{"formula": "F-terminated α-Al2O3(0001) (10.2 F/nm²)", "case": "reaction Al(HCOO)* + F* + HCOOH(g) → Al(HCOO)2* + HF(g) at a top Al atom (originally bonded to 3 F and 3 O), with surface reconstruction, 1.37 nm² surface cell", "xc": "r²SCAN+rVV10", "remark": "not checked against measurements; the surface has many rebuilt forms, and lower ones may exist", "reaction energy of the ligand uptake step [eV]": -0.28}
{"formula": "α-AlF3(01-12) at its sixfold site", "case": "reaction Al* + F* + CH3SH(g) → Al(SCH3)* + HF(g) at a top Al atom (originally bonded to 6 F), 1.92 nm² cell", "xc": "r²SCAN+rVV10", "remark": "not checked against measurements", "reaction energy of the ligand uptake step [eV]": 0.79}